DFT results

r2SCAN+D3(BJ) predicts that HfSSe in P3m1 (at 6 GPa) has a dilatation ΔV/V of -11.31 %.
DFT-r2SCAN gives HfZrTi<sub>2</sub>As<sub>2</sub> in I4mm (under 10 GPa pressure) a dilatation ΔV/V of -5.818 %.